{"compound": "Cd₄Hg₂S₅Se", "space_group": "P3m1, No. 156", "system": "+4.5% isotropic strain within the (11-20) plane", "method": "revPBE+D3(BJ)", "remark": "doubtful: it includes the strain energy of another functional's geometry", "energy relative to the unstrained cell [meV/atom]": 20.85}
{"compound": "BrPb₂Sb", "space_group": "P3m1, No. 156", "system": "in the unit cell of Pb₂SbI", "method": "DFT-PBE", "remark": "without LO-TO splitting", "highest zone-center phonon [cm⁻¹]": 113}